Simulation summary

Within LDA, Ca2Sn2SiP (P4mm) (on the lattice of Ca2Sn2AsP) is found to have a N(E) within ~0.2 eV of E<sub>F</sub> of 0.410 states/eV per atom.
SrAl3Si (I4mm) was studied in BLYP (remark: doubtful), where its N(E) within ~0.2 eV of E<sub>F</sub> equals 0.329 states/eV per atom.
TiFeNiAl (#216) ((001) biaxial strain, ε<sub>∥</sub> = +4.5%, ε<sub>⊥</sub> = 0) was studied in LDA, where its N(E) within ~0.2 eV of E<sub>F</sub> equals 0.814 states/eV per atom, its avg. Fermi velocity v<sub>F</sub> equals 2.716 10⁵ m/s, its max. atomic spin moment m<sub>s</sub> equals 0.001 Bohr magnetons and its DOS spin polarization near E<sub>F</sub> equals 19.43 %.
Within WC, YCu<sub>2</sub>Al<sub>3</sub> (#191) (shear strain of +1.5% between the [0001] and [11-20] directions) is found to have a N(E) within ~0.2 eV of E<sub>F</sub> of 0.267 states/eV per atom.
TiCu2Ir (Fm-3m) was studied in HSE06, where its N(E) within ~0.2 eV of E<sub>F</sub> equals 1.118 states/eV per atom and its avg. Fermi velocity v<sub>F</sub> equals 3.156 10⁵ m/s.
Within HSE06, Ir<sub>2</sub>Cu<sub>2</sub>Ni (#12) is found to have a N(E) within ~0.2 eV of E<sub>F</sub> of 0.465 states/eV per atom, a DOS spin polarization near E<sub>F</sub> of 4.35 % and a max. atomic spin moment m<sub>s</sub> of 1.136 Bohr magnetons.
Within TPSS, PdAuIn<sub>2</sub> (#164) (-3% equibiaxial strain in (0001)) is found to have a N(E) within ~0.2 eV of E<sub>F</sub> of 0.486 states/eV per atom and an avg. Fermi velocity v<sub>F</sub> of 8.333 10⁵ m/s.
YRuPO (#129) was studied in r2SCAN, where its N(E) within ~0.2 eV of E<sub>F</sub> equals 0.286 states/eV per atom.